Computed values

When ZrTaC2 (R-3m) is calculated with r2SCAN, the D(E) averaged from about 0.2 eV below to about 0.2 eV above E_F is 0.218 states/eV per atom.
We ran PBEsol on monoclinic Hg2P3 (No. 12) and found that its D(E) averaged from about 0.2 eV below to about 0.2 eV above E_F is 0.169 states/eV per atom.
When trigonal SnVS3Se (No. 156) is calculated with PBE+D3(BJ), the D(E) averaged from about 0.2 eV below to about 0.2 eV above E_F is 0.544 states/eV per atom, the spin polarization near E_F is -31.86 % and the largest on-site spin moment is 0.285 Bohr magnetons.
When orthorhombic TiVGe2 (No. 47) (under an applied pressure of 3 GPa) is calculated with LDA (VWN), the D(E) averaged from about 0.2 eV below to about 0.2 eV above E_F is 0.719 states/eV per atom.
We ran PBE on a sheet of NbW2S5Se (+3% uniaxial strain along a shortest lattice vector, other dimensions held) and found that its D(E) averaged from about 0.2 eV below to about 0.2 eV above E_F is 0.317 states/eV per atom, its E_strain is 10.10 meV/atom and its uniaxial membrane stress (negative in compression) is 3.467 N/m.
When orthorhombic RhCo3 (No. 65) ((010) biaxial strain, ε = +1.6%) is calculated with r2SCAN, the D(E) averaged from about 0.2 eV below to about 0.2 eV above E_F is 0.824 states/eV per atom, the average electron speed at the Fermi level is 3.715 10⁵ m/s, the spin polarization near E_F is -62.84 % and the largest on-site spin moment is 2.046 Bohr magnetons.
When orthorhombic Mn2FeNi3 (No. 47) (ε = -3% along [100], all other strain components zero) is calculated with vdW-DF-cx, the D(E) averaged from about 0.2 eV below to about 0.2 eV above E_F is 1.263 states/eV per atom, the spin polarization near E_F is 18.57 % and the largest on-site spin moment is 2.288 Bohr magnetons.
We ran PBE on trigonal HfTaSnS6 (No. 156) (under an applied pressure of 3 GPa) and found that its D(E) averaged from about 0.2 eV below to about 0.2 eV above E_F is 0.250 states/eV per atom.
We ran PW91 on orthorhombic Ga4As3Bi (No. 25) (under an applied pressure of 4 GPa) and found that its D(E) averaged from about 0.2 eV below to about 0.2 eV above E_F is 0.008 states/eV per atom.
We ran LDA on tetragonal CuAl2 (No. 139) and found that its D(E) averaged from about 0.2 eV below to about 0.2 eV above E_F is 0.374 states/eV per atom.
When orthorhombic Fe2PtNi (No. 25) is calculated with PBEsol, the D(E) averaged from about 0.2 eV below to about 0.2 eV above E_F is 0.890 states/eV per atom, the average electron speed at the Fermi level is 2.938 10⁵ m/s, the spin polarization near E_F is -48.99 % and the largest on-site spin moment is 2.656 Bohr magnetons.
We ran LDA on MoOS (P4/nmm) and found that its D(E) averaged from about 0.2 eV below to about 0.2 eV above E_F is 0.562 states/eV per atom.
We ran optB88-vdW on tetragonal PdHgPb4 (No. 97) (-2% uniaxial strain parallel to [001]) and found that its D(E) averaged from about 0.2 eV below to about 0.2 eV above E_F is 0.408 states/eV per atom, its E_strain is 1.628 meV/atom and its uniaxial normal stress (compression negative) is -1.047 GPa.
We ran PBEsol on tetragonal InHgO (No. 123) (in the InNaO lattice) and found that its D(E) averaged from about 0.2 eV below to about 0.2 eV above E_F is 0.360 states/eV per atom.
When hexagonal MnAs (No. 194) (initial structure: P63/mmc) is calculated with optB88-vdW, the D(E) averaged from about 0.2 eV below to about 0.2 eV above E_F is 0.715 states/eV per atom, the average electron speed at the Fermi level is 3.508 10⁵ m/s, the spin polarization near E_F is -23.42 %, the largest on-site spin moment is 2.759 Bohr magnetons and the total energy with respect to the Pnma structure is 32.78 meV/atom. In experiments on it, the ordered moment is 3.4 μB (NiAs type, for Mn).
We ran PBE+D3(BJ) on monoclinic ordered Sn2.5Ge1.5C (No. 8) (remark: doubtful) and found that its D(E) averaged from about 0.2 eV below to about 0.2 eV above E_F is 0.121 states/eV per atom.
When tetragonal AgBiSe2 (No. 123) is calculated with PW91, the D(E) averaged from about 0.2 eV below to about 0.2 eV above E_F is 0.278 states/eV per atom.
We ran PBE on B2 AlRu and found that its D(E) averaged from about 0.2 eV below to about 0.2 eV above E_F is 0.812 states/eV per atom and its average electron speed at the Fermi level is 5.462 10⁵ m/s.
We ran PBE on cubic Ni (No. 225) and found that its D(E) averaged from about 0.2 eV below to about 0.2 eV above E_F is 1.743 states/eV per atom, its average electron speed at the Fermi level is 2.737 10⁵ m/s, its spin polarization near E_F is -80.39 % and its largest on-site spin moment is 0.676 Bohr magnetons. In experiments on it, the ordered moment is 0.6 μB (fcc, for Ni, 0 K, neutron diffraction).
When rock-salt LaS (under an applied pressure of 2 GPa) is calculated with PBEsol+SOC, the D(E) averaged from about 0.2 eV below to about 0.2 eV above E_F is 0.572 states/eV per atom and the average electron speed at the Fermi level is 6.921 10⁵ m/s.
When orthorhombic Sn2PbSi5 (No. 35) ((001) biaxial strain, ε = -2%) is calculated with PBEsol, the D(E) averaged from about 0.2 eV below to about 0.2 eV above E_F is 0.124 states/eV per atom, the E_strain is 6.712 meV/atom and the average in-plane normal stress (+ tensile, − compressive) is -2.058 GPa.
When rhombohedral IrAgCd4Al2 (No. 160) is calculated with PBEsol, the D(E) averaged from about 0.2 eV below to about 0.2 eV above E_F is 0.371 states/eV per atom.
We ran LDA on Ti4InAlN2 (P-6m2) and found that its D(E) averaged from about 0.2 eV below to about 0.2 eV above E_F is 0.482 states/eV per atom.
We ran PBE on LuOs3B2 (P6/mmm) (+1.6% biaxial strain in the (10-10) plane, other dimensions held) and found that its D(E) averaged from about 0.2 eV below to about 0.2 eV above E_F is 0.554 states/eV per atom, its E_strain is 12.54 meV/atom and its average in-plane normal stress (+ tensile, − compressive) is 8.972 GPa.
We ran r2SCAN on Ag2BC2 (I4/mmm) and found that its D(E) averaged from about 0.2 eV below to about 0.2 eV above E_F is 0.345 states/eV per atom.
When ZnTiPt2 (Fm-3m) is calculated with PBE, the D(E) averaged from about 0.2 eV below to about 0.2 eV above E_F is 0.691 states/eV per atom and the average electron speed at the Fermi level is 4.514 10⁵ m/s.
We ran PBEsol on NiAs-type AlAs and found that its D(E) averaged from about 0.2 eV below to about 0.2 eV above E_F is 0.196 states/eV per atom, its average electron speed at the Fermi level is 6.598 10⁵ m/s and its energy difference ΔE with respect to the wurtzite phase is 165.7 meV/atom.
We ran LDA on tetragonal Sr2HfMnO6 (No. 123) (initial structure: P4/mmm) (remark: not the ground state; doubtful) and found that its D(E) averaged from about 0.2 eV below to about 0.2 eV above E_F is 0.187 states/eV per atom and its spin polarization near E_F is 98.84 %.
When orthorhombic Ni3Pd (No. 25) is calculated with PBE, the D(E) averaged from about 0.2 eV below to about 0.2 eV above E_F is 1.905 states/eV per atom, the average electron speed at the Fermi level is 1.802 10⁵ m/s, the spin polarization near E_F is -82.11 % and the largest on-site spin moment is 0.735 Bohr magnetons.
We ran PBE on cubic Ni2Si (No. 225) and found that its D(E) averaged from about 0.2 eV below to about 0.2 eV above E_F is 0.709 states/eV per atom and its average electron speed at the Fermi level is 4.295 10⁵ m/s.
When rhombohedral Hf4C3N (No. 166) (+1% biaxial strain in (0001), no Poisson relaxation) is calculated with PBE, the D(E) averaged from about 0.2 eV below to about 0.2 eV above E_F is 0.149 states/eV per atom, the E_strain is 4.549 meV/atom and the average in-plane normal stress (+ tensile, − compressive) is 5.897 GPa.
We ran PBEsol+U on corundum V2O3 (R-3c) (remark: doubtful) and found that its D(E) averaged from about 0.2 eV below to about 0.2 eV above E_F is 0.183 states/eV per atom and its spin polarization near E_F is 99.99 %.